DFT results

compound & space group & case & theory & remark & result \\
\hline
ScAl & Pm-3m & Sc on Al's site paired with one Al vacancy & PBEsol & not checked against measurements & binding energy (positive if they attract) (Al vacancy and Sc on Al's site) -0.02 eV \\
methylated a-SiO2 (SiOCH model) with 2.8 Si-CH3 and 1.4 OH per nm² & - & reaction O-H* + Ru(tmm)(CO)3 → O-Ru(CO)3(tmm·H)* (Ru(tmm)(CO)3 = tricarbonyl(trimethylenemethane)ruthenium) at a full inhibitor layer of HCOOH (bound by HCOOH + OH* → CHO2* + H2O; 1.4 per nm²), less one molecule per cell,, 1.45 nm² supercell, gas pressure 10 Pa & transition-state theory on r2SCAN+rVV10 & not checked against measurements; one patch of a glass that a learned potential made; the product can fall back, so it assumes a further step that takes 1 s; the slab may have a lower form; with estimated vibrations & log10 of the net rate per site in s⁻¹, ignoring competing reactions (150 °C) -27.9; log10 of the net rate per site in s⁻¹, ignoring competing reactions (250 °C) -25.2; log10 of the net rate per site in s⁻¹, ignoring competing reactions (350 °C) -23.4 \\